Compound & System & Method & Remark & Oxygen 1s core-level binding energy minus its mean value in the film without defects [eV] \\
\hline
low-density a-InGaZnO$_4$ model with ρ = 5.24 g·cm⁻³ & O atom (neighbours Ga at 1.82 Å (which has 3 O), Zn at 1.89 Å (4 O), Zn at 1.94 Å (4 O); 2.87 Å from the defect) at interstitial H (charge -1; as H on metal; nearest metals Ga at 1.6 Å, Zn at 3.1 Å, Zn at 3.2 Å, Ga at 3.2 Å and Zn at 3.3 Å) & LAK ΔSCF on r²SCAN geometries & not checked against measurements; a learned potential made the glass; usually not the lowest form at this charge; without the cell's charged background, about 0.2 eV higher per unit of positive charge & -0.64 \\